Simulation summary

We ran r2SCAN meta-GGA on LiNaO [I4/mmm, tetragonal] (remark: doubtful: it includes the strain energy of another functional's geometry) and found that its total energy with respect to the F-43m structure is -2.63 meV per atom.
When titanium orthosilicate (TiSiO4) [F-43m, cubic] (started as I-4) is calculated with SevenNet-0 (machine-learned potential), the total energy with respect to the F-43m structure is 0.00 meV per atom.
When B2 indium monobismuthide is calculated with PW91 (remark: doubtful: it includes the strain energy of another functional's geometry), the total energy with respect to the F-43m structure is 71.21 meV per atom.
When InAlSb2 [P-4m2] is calculated with DFT (PBEsol), the total energy with respect to the F-43m structure is -5.11 meV per atom.